Computed values

solid Zn(C8H14NO)2 (C8H14NO has SMILES CC([O-])=CC(C)=NC(C)C) (molecular crystal, space group Iba2, 4 formula units per primitive cell) was studied in rev-vdW-DF2 (remark: this method missed its lab check on differences between like compounds), where its ΔE_ZPE (gas minus crystal) equals -5.1 kJ mol⁻¹.
FeMn2(CO)14 as a crystalline solid (molecular crystal, space group C2/m, 2 formula units per primitive cell) was studied in rev-vdW-DF2 (remark: this method missed its lab check on differences between like compounds), where its ΔE_ZPE (gas minus crystal) equals -3.8 kJ mol⁻¹.
solid Fe(C8H14NO)2 (C8H14NO has SMILES CC([O-])=CC(C)=NC(C)C) (molecular crystal, space group Iba2, 4 formula units per primitive cell) was studied in rev-vdW-DF2 (remark: this method missed its lab check on differences between like compounds), where its ΔE_ZPE (gas minus crystal) equals -5.2 kJ mol⁻¹.
Within rev-vdW-DF2, solid Mn2(C8H6)(CO)6 (C8H6 has SMILES C1=CC2=CC=CC2=C1) (molecular crystal, space group P-1, 1 formula unit per primitive cell) (remark: this method missed its lab check on differences between like compounds) is found to have a ΔE_ZPE (gas minus crystal) of -5.0 kJ mol⁻¹.
the sublimation 1/2 Ba2(C9H19N4)4(s) → BaC18H38N8(g) (C9H19N4 has SMILES CC(=CC(C)=NN(C)C)[N-]N(C)C) (molecular crystal, space group P-1, 1 formula unit per primitive cell) was studied in rev-vdW-DF2 (remark: this method missed its lab check on differences between like compounds), where its ΔE_ZPE (gas minus crystal) equals -9.7 kJ mol⁻¹.